Calculated properties

binary-encounter-Bethe (BEB) theory on G0W0 levels//ωB97X-D3(BJ) predicts that gaseous ZnF(OH) (name: fluoro(hydroxo)zinc) (remark: not checked against measurements) has an electron energy at the peak of the ionization cross section of 116 eV. binary-encounter-Bethe (BEB) theory on G0W0 levels//ωB97X-D3(BJ) predicts that gaseous SiH(NHtBu) (name: (tert-butylamido)hydridosilicon) (remark: not checked against measurements) has an electron energy at the peak of the ionization cross section of 68 eV. binary-encounter-Bethe (BEB) theory on G0W0 levels//ωB97X-D3(BJ) gives gaseous PH2(NH2) (name: aminophosphine) (remark: not checked against measurements) an electron energy at the peak of the ionization cross section of 66 eV. binary-encounter-Bethe (BEB) theory on G0W0 levels//ωB97X-D3(BJ) gives gaseous GaH3(CO) (name: carbonyltrihydridogallium) (remark: not checked against measurements) an electron energy at the peak of the ionization cross section of 80 eV. binary-encounter-Bethe (BEB) theory on G0W0 levels//ωB97X-D3(BJ) gives gaseous InMe2(dmae) (name: (2-dimethylaminoethoxo)dimethylindium) (remark: not checked against measurements) an electron energy at the peak of the ionization cross section of 76 eV. binary-encounter-Bethe (BEB) theory on G0W0 levels//ωB97X-D3(BJ) gives gaseous AsH(NEt2)2 (name: bis(diethylamino)arsine) (remark: not checked against measurements) an electron energy at the peak of the ionization cross section of 71 eV. binary-encounter-Bethe (BEB) theory on G0W0 levels//ωB97X-D3(BJ) predicts that gaseous SiCl2(OSiMe3) (name: dichloro(trimethylsiloxo)silicon) (remark: not checked against measurements) has an electron energy at the peak of the ionization cross section of 70 eV. binary-encounter-Bethe (BEB) theory on G0W0 levels//ωB97X-D3(BJ) predicts that gaseous SiEt(OMe)3 (name: ethyltrimethoxysilane) (remark: not checked against measurements) has an electron energy at the peak of the ionization cross section of 80 eV. binary-encounter-Bethe (BEB) theory on G0W0 levels//ωB97X-D3(BJ) predicts that gaseous In(NH2)2 (name: diamidoindium) (remark: not checked against measurements) has an electron energy at the peak of the ionization cross section of 76 eV. binary-encounter-Bethe (BEB) theory on G0W0 levels//ωB97X-D3(BJ) predicts that gaseous SbCl2(OiPr) (name: dichloro(isopropoxo)antimony) (remark: not checked against measurements) has an electron energy at the peak of the ionization cross section of 71 eV. binary-encounter-Bethe (BEB) theory on G0W0 levels//ωB97X-D3(BJ) predicts that gaseous PHMe2 (name: dimethylphosphine) (remark: not checked against measurements) has an electron energy at the peak of the ionization cross section of 66 eV. binary-encounter-Bethe (BEB) theory on G0W0 levels//ωB97X-D3(BJ) predicts that gaseous Mg(NH2)(NHtBu) (name: amido(tert-butylamido)magnesium) (remark: not checked against measurements) has an electron energy at the peak of the ionization cross section of 70 eV. binary-encounter-Bethe (BEB) theory on G0W0 levels//ωB97X-D3(BJ) gives gaseous Al(O)H (name: hydridooxoaluminium) (remark: not checked against measurements) an electron energy at the peak of the ionization cross section of 68 eV. binary-encounter-Bethe (BEB) theory on G0W0 levels//ωB97X-D3(BJ) predicts that gaseous AlOBr (name: bromooxoaluminium) (remark: not checked against measurements) has an electron energy at the peak of the ionization cross section of 68 eV. binary-encounter-Bethe (BEB) theory on G0W0 levels//ωB97X-D3(BJ) predicts that gaseous BCl2(NHMe) (name: dichloro(methylamino)borane) (remark: not checked against measurements) has an electron energy at the peak of the ionization cross section of 72 eV. binary-encounter-Bethe (BEB) theory on G0W0 levels//ωB97X-D3(BJ) gives gaseous GeEt3Cl (name: chlorotriethylgermane) (remark: not checked against measurements) an electron energy at the peak of the ionization cross section of 69 eV. binary-encounter-Bethe (BEB) theory on G0W0 levels//ωB97X-D3(BJ) predicts that gaseous BaI2 (name: barium diiodide) (remark: not checked against measurements; too low, as an outer core shell is left out) has an electron energy at the peak of the ionization cross section of 45 eV.